First-principles data

With B2GP-PLYP-D3(BJ)//ωB97X-D3(BJ), we obtain for electron-impact ion-pair formation from gas-phase GeBr₂I₂ giving GeBr₂I⁺ and I⁻ (remark: not checked against measurements) a thermochemical threshold Eth(0 K) of 7.36 eV.
Calculations on a Zn atom (bonded to 4 O; 2.84 Å from the defect) at interstitial H (charge +1; as a hydroxyl; nearest metals Zn at 2.4 Å, Ga at 2.6 Å, Ga at 2.6 Å, Zn at 2.8 Å and Zn at 2.8 Å) in amorphous GaZnO_x (Ga/Zn = 5/1) with HSE06 on r²SCAN geometries (remark: such values missed their lab check; a learned potential made the glass) yield a ⁶⁷Zn NQCC (C_Q) of 18.1 MHz.
Calculations on the aqueous cleavage of the Si-O bond of Si(OH)2-O in the ring Si(OH)2O(SiH2O)3 (a cluster model of SiO2) by acid hydrolysis with H3O⁺ (3 further explicit waters, etchant at 1 mol/L, associative path) with r²SCAN-D4/SMD//B3LYP-D4 (remark: this method missed its lab check; the change with temperature is unreliable; probably too high, as the hydronium must stay beside the bond) yield a log10 of the Eyring rate constant per bond (s⁻¹) at 80 °C and 1 M etchant of -1.9 and a log10 of the Eyring rate constant per bond (s⁻¹) at 160 °C and 1 M etchant of -1.1.
With transition-state theory on rev-vdW-DF2//r²SCAN+rVV10, we obtain for the reaction Ge-H* + SiH4 → Ge-SiH3* + H2 on H/Si₀.₅Ge₀.₅(100)-(2×1) (two H per dimer, one on each atom) (lateral cell area 1.22 nm², under 10 Pa of gas) (remark: this method missed its lab check on sticking probabilities; one random arrangement of the alloy) a common logarithm of the net per-site reaction rate in s⁻¹ at 150 °C, competition from other reactions ignored of -17.3, a common logarithm of the net per-site reaction rate in s⁻¹ at 250 °C, competition from other reactions ignored of -13.5, a common logarithm of the net per-site reaction rate in s⁻¹ at 350 °C, competition from other reactions ignored of -10.9 and a common logarithm of the net per-site reaction rate in s⁻¹ at 450 °C, competition from other reactions ignored of -9.0.